We ran r2SCAN on YLaO2Te (space group I4mm, no. 107) (remark: without LO-TO splitting) and found that its highest optical phonon frequency at Γ is 464 cm-1.